ZnCoPdO4 (#74) by r²SCAN+U => magnetic moment 0.00 Bohr magnetons per atom
Y4C (#164) by r2SCAN meta-GGA (remark: elastically unstable) => stiffness matrix element C11 124 GPa, stiffness matrix element C12 34.5 GPa, stiffness matrix element C13 3.7 GPa, stiffness matrix element C33 107 GPa, stiffness matrix element C44 -11.2 GPa, stiffness matrix element C14 -0.9 GPa